DFT results

NbAu4 (R-3m)
functional: PBEsol+DMFT
largest lasting moment of a d shell in the paramagnet: 0.134 μB
largest instantaneous moment of a d shell: 1.760 μB
mass enhancement of the quasiparticles: 1.074

tetragonal FePd2Au (P4/mmm, tetragonal), (1 1 0) facet, 5.9 Å thin film
functional: PBEsol+DMFT
largest lasting moment of a d shell in the paramagnet: 3.033 μB
largest instantaneous moment of a d shell: 3.129 μB

monoclinic Ti5CuSb2 (C2/c, monoclinic), Zn_Cu, 1 in every 4 substituted
functional: PBEsol+DMFT
largest lasting moment of a d shell in the paramagnet: 0.291 μB
largest instantaneous moment of a d shell: 1.708 μB

orthorhombic Ta2WVS8 (Pmm2, orthorhombic), F_i^×, 24-atom host supercell
functional: PBEsol+DMFT
largest lasting moment of a d shell in the paramagnet: 1.334 μB
largest instantaneous moment of a d shell: 2.087 μB

cubic TiMnRuSn (F-43m, cubic), Zn_Mn, 1 in every 8 substituted
functional: PBEsol+DMFT
largest lasting moment of a d shell in the paramagnet: 2.736 μB
largest instantaneous moment of a d shell: 3.066 μB

KScRu2O6 (Imm2), (100) surface, 5.6 Å film
functional: PBEsol+DMFT
largest lasting moment of a d shell in the paramagnet: 1.536 μB
largest instantaneous moment of a d shell: 2.002 μB

cubic RbNiF3 (Pm-3m)
functional: PBEsol+DMFT
largest lasting moment of a d shell in the paramagnet: 1.931 μB
largest instantaneous moment of a d shell: 1.948 μB

rhombohedral MnIn2SnO6 (R-3, rhombohedral)
functional: PBEsol+DMFT
remark: not the ground state
largest lasting moment of a d shell in the paramagnet: 4.842 μB
largest instantaneous moment of a d shell: 4.858 μB

Mn4GaAl, thin (100)-oriented layer, t_film ≈ 8 Å, surface ∥ parent {110}_tet, Si replacing the outermost Al
functional: PBEsol+DMFT
largest lasting moment of a d shell in the paramagnet: 1.464 μB
largest instantaneous moment of a d shell: 2.508 μB
mass enhancement of the quasiparticles: 2.350

alpha-Sr2VO4 (I4/mmm), Ta substituting for V, 1 in 5
functional: PBEsol+DMFT
largest lasting moment of a d shell in the paramagnet: 1.058 μB
largest instantaneous moment of a d shell: 1.671 μB

cubic MoFe4Pt (F-43m, cubic)
functional: PBEsol+DMFT
largest lasting moment of a d shell in the paramagnet: 1.385 μB
largest instantaneous moment of a d shell: 2.195 μB

rhombohedral MnFe2Ni2 (R-3m, rhombohedral), (0001) facet, 8.0 Å thin film
functional: PBEsol+DMFT
largest lasting moment of a d shell in the paramagnet: 3.545 μB
largest instantaneous moment of a d shell: 3.701 μB

Li2Ta3N5 (C2/m), Nb substituting for Ta (site 2 of 3), 16.7% Nb
functional: PBEsol+DMFT
largest lasting moment of a d shell in the paramagnet: 0.062 μB
largest instantaneous moment of a d shell: 1.565 μB

orthorhombic Ba2Cu3O5 (Immm, orthorhombic), (0 1 0) facet, 3.9 Å thin film
functional: PBEsol+DMFT
largest lasting moment of a d shell in the paramagnet: 0.353 μB
largest instantaneous moment of a d shell: 0.859 μB
mass enhancement of the quasiparticles: 1.746

BaMnPF (P4/nmm)
functional: PBEsol+DMFT
largest lasting moment of a d shell in the paramagnet: 4.646 μB
largest instantaneous moment of a d shell: 4.686 μB

hexagonal molybdenum digermanide (MoGe2) (P6222, hexagonal)
functional: PBEsol+DMFT
largest lasting moment of a d shell in the paramagnet: 0.084 μB
largest instantaneous moment of a d shell: 1.727 μB
mass enhancement of the quasiparticles: 1.075